Ti interstitial impurity inside a free-standing trigonal-prismatic (2H) WSe2 monolayer by rev-vdW-DF2 => most stable charge with Fermi level in mid gap 0.00 e
Ru on Mo's site beside a vacancy of S in free-standing monolayer 2H-MoS2 by dielectric-dependent range-separated hybrid r2SCAN => most stable charge with Fermi level in mid gap 0.00 e, highest stable charge 1 e, lowest stable charge -1 e